rutile GeO2 (P42/mnm), interstitial H, with the pure elements as reservoirs / hybrid DFT (HSE06) (remark: not checked against measurements) / E_form (E_F at midgap) -0.37 eV / thermodynamically stable charge state at E_F = E_VBM + E_g/2 1 e / formation energy (charge +1, Fermi level at VBM) -2.27 eV
AlSb (F-43m, #216), Ta_Al, μ_i = μ_i(pure element) for every species / r²SCAN+rVV10 with HSE06 band edges (remark: not checked against measurements) / E_form (E_F at midgap) 2.94 eV / thermodynamically stable charge state at E_F = E_VBM + E_g/2 0.00 e
wurtzite CdSe, Sn_Se, μ_i = μ_i(pure element) for every species / r²SCAN+rVV10 with HSE06 band edges (remark: not checked against measurements) / E_form (E_F at midgap) 3.50 eV / thermodynamically stable charge state at E_F = E_VBM + E_g/2 1 e
wurtzite InN (P63mc), interstitial Al, with the pure elements as reservoirs / rev-vdW-DF2 with HSE06 band edges (remark: an unsure finite-size correction; a lower state may be missing; not checked against measurements) / E_form (E_F at midgap) -1.25 eV / thermodynamically stable charge state at E_F = E_VBM + E_g/2 3 e
ordered Hf0.5Zr0.5O2 (P-1, #2), Mg_Hf, ordered alloy, chemical potentials referenced to the elemental phases / hybrid DFT (HSE06) (remark: a hybrid suits this metal reservoir poorly; not checked against measurements) / E_form (E_F at midgap) 4.79 eV / thermodynamically stable charge state at E_F = E_VBM + E_g/2 -2 e / formation energy (charge 0, Fermi level at VBM) 7.56 eV / formation energy (charge -2, Fermi level at VBM) 10.23 eV
As2Se3 (C2/m, #12), O_Se, Wyckoff position 4i, 3-fold coordinated by As at 2.64 Å on average, Δμ_i = 0 for all elements (elemental references) / r²SCAN+rVV10 with HSE06 band edges (remark: a lower state may be missing; not checked against measurements) / E_form (E_F at midgap) -1.09 eV / thermodynamically stable charge state at E_F = E_VBM + E_g/2 0.00 e
2H-WS2, F_i, μ_i = μ_i(pure element) for every species / r²SCAN+rVV10 with HSE06 band edges (remark: a lower state may be missing; not checked against measurements) / E_form (E_F at midgap) -1.04 eV / thermodynamically stable charge state at E_F = E_VBM + E_g/2 -1 e
zinc-blende ZnTe, Cl_Te, μ_i = μ_i(pure element) for every species / r²SCAN+rVV10 with HSE06 band edges (remark: not checked against measurements) / E_form (E_F at midgap) 0.01 eV / thermodynamically stable charge state at E_F = E_VBM + E_g/2 1 e
cubic SrTiO3 (Pm-3m, #221), Zr_Sr, μ_i = μ_i(pure element) for every species / r²SCAN with HSE06 band edges (remark: not checked against measurements) / E_form (E_F at midgap) -1.70 eV / thermodynamically stable charge state at E_F = E_VBM + E_g/2 2 e
normal spinel MgAl2O4, Ba_Mg, μ_i = μ_i(pure element) for every species / r²SCAN with HSE06 band edges (remark: not converged with the cell's size; not checked against measurements) / E_form (E_F at midgap) 4.12 eV / thermodynamically stable charge state at E_F = E_VBM + E_g/2 0.00 e
B3 AlP, Cl_i, μ_i = μ_i(pure element) for every species / rev-vdW-DF2 with HSE06 band edges (remark: a lower state may be missing; not checked against measurements) / E_form (E_F at midgap) 1.44 eV / thermodynamically stable charge state at E_F = E_VBM + E_g/2 1 e
diamond (C), Te_C, μ_i = μ_i(pure element) for every species / r²SCAN with HSE06 band edges (remark: not converged with the cell's size; an unsure finite-size correction; not checked against measurements) / E_form (E_F at midgap) 18.66 eV / thermodynamically stable charge state at E_F = E_VBM + E_g/2 2 e
CaF2 (Fm-3m), interstitial W, with the pure elements as reservoirs / hybrid DFT (HSE06) (remark: a lower state may be missing; a hybrid suits this metal reservoir poorly; not checked against measurements) / E_form (E_F at midgap) 6.16 eV / thermodynamically stable charge state at E_F = E_VBM + E_g/2 3 e / formation energy (charge +4, Fermi level at VBM) -11.59 eV / formation energy (charge +3, Fermi level at VBM) -8.01 eV / formation energy (charge +2, Fermi level at VBM) -3.27 eV / formation energy (charge +1, Fermi level at VBM) 4.08 eV
h-BN (P63/mmc), Se on N's site, with the pure elements as reservoirs / r²SCAN+rVV10 with HSE06 band edges (remark: not converged with the cell's size; not checked against measurements) / E_form (E_F at midgap) 6.36 eV / thermodynamically stable charge state at E_F = E_VBM + E_g/2 1 e
rhombohedral BaTiO3, C_Ti, μ_i = μ_i(pure element) for every species / rev-vdW-DF2 with HSE06 band edges (remark: not checked against measurements) / E_form (E_F at midgap) 6.74 eV / thermodynamically stable charge state at E_F = E_VBM + E_g/2 0.00 e
ZnInGaO4 (R3m), Co on Zn's site, with the pure elements as reservoirs / rev-vdW-DF2 with HSE06 band edges (remark: not checked against measurements) / E_form (E_F at midgap) 1.04 eV / thermodynamically stable charge state at E_F = E_VBM + E_g/2 1 e
zinc-blende GaSb (F-43m, #216), P_i, μ_i = μ_i(pure element) for every species / r²SCAN+rVV10 with HSE06 band edges (remark: an unsure finite-size correction; not converged with the cell's size; a lower state may be missing; not checked against measurements) / E_form (E_F at midgap) 2.60 eV / thermodynamically stable charge state at E_F = E_VBM + E_g/2 0.00 e
2H-WSe2 (P63/mmc), Cr on W's site, with the pure elements as reservoirs / rev-vdW-DF2 with HSE06 band edges (remark: a lower state may be missing; not checked against measurements) / E_form (E_F at midgap) 0.24 eV / thermodynamically stable charge state at E_F = E_VBM + E_g/2 0.00 e
ordered Ga0.125Al0.875N (Cm, #8), Mo_i, ordered alloy, chemical potentials referenced to the elemental phases / hybrid DFT (HSE06) (remark: a lower state may be missing; a hybrid suits this metal reservoir poorly; not checked against measurements) / E_form (E_F at midgap) 8.39 eV / thermodynamically stable charge state at E_F = E_VBM + E_g/2 2 e / formation energy (charge +3, Fermi level at VBM) 1.40 eV / formation energy (charge +2, Fermi level at VBM) 3.16 eV / formation energy (charge +1, Fermi level at VBM) 5.82 eV / formation energy (charge 0, Fermi level at VBM) 9.50 eV
cubic Y2O3 (Ia-3, #206), In_Y, site 8a, first shell 6 × O at 2.28 Å on average, μ_i = μ_i(elemental) / r²SCAN with HSE06 band edges (remark: not checked against measurements) / E_form (E_F at midgap) 5.34 eV / thermodynamically stable charge state at E_F = E_VBM + E_g/2 0.00 e
romarchite (SnO), Ba_Sn, μ_i = μ_i(pure element) for every species / r²SCAN+rVV10 with HSE06 band edges (remark: an unsure finite-size correction; not converged with the cell's size; not checked against measurements) / E_form (E_F at midgap) -2.90 eV / thermodynamically stable charge state at E_F = E_VBM + E_g/2 0.00 e
ferroelectric LiNbO3 (R3c), Ti on Li's site, with the pure elements as reservoirs / r²SCAN with HSE06 band edges (remark: not checked against measurements) / E_form (E_F at midgap) -4.70 eV / thermodynamically stable charge state at E_F = E_VBM + E_g/2 3 e
wurtzite CdS, H_S, μ_i = μ_i(pure element) for every species / hybrid DFT (HSE06) (remark: not checked against measurements) / E_form (E_F at midgap) 2.23 eV / thermodynamically stable charge state at E_F = E_VBM + E_g/2 1 e / formation energy (charge +1, Fermi level at VBM) 1.11 eV
CuAu-I Ga0.5Al0.5As, W_i, ordered alloy, chemical potentials referenced to the elemental phases / hybrid DFT (HSE06) (remark: a lower state may be missing; a hybrid suits this metal reservoir poorly; not checked against measurements) / E_form (E_F at midgap) 4.55 eV / thermodynamically stable charge state at E_F = E_VBM + E_g/2 1 e / formation energy (charge +3, Fermi level at VBM) 3.12 eV / formation energy (charge +2, Fermi level at VBM) 3.14 eV / formation energy (charge +1, Fermi level at VBM) 3.62 eV / formation energy (charge 0, Fermi level at VBM) 4.59 eV